Computed values

Calculations on trigonal Ag₂AuSn₅P₆ (P3̄m1) with Boltzmann equation in r2SCAN yield a fractional contribution of intermode tunnelling to κph at room temperature from the phonon Boltzmann equation in r2SCAN of 23.48 % and a mean fractional phonon linewidth at room temperature from r²SCAN Boltzmann transport calculations of 7.33 %. Calculations on monoclinic In₆S₇ (P2₁/m) with Boltzmann equation in r2SCAN yield a fractional contribution of intermode tunnelling to κph at room temperature from the phonon Boltzmann equation in r2SCAN of 41.16 %, a r2SCAN Boltzmann-transport lattice thermal conductivity anisotropy (highest/lowest direction) at room temperature of 2.32, a r2SCAN BTE phonon thermal conductivity κph in the direction of poorest heat conduction at room temperature of 0.44 W/m·K, a mean fractional phonon linewidth at room temperature from r²SCAN Boltzmann transport calculations of 6.02 % and an orientation-averaged phonon thermal conductivity at room temperature from r²SCAN Boltzmann transport calculations of 0.68 W/m·K.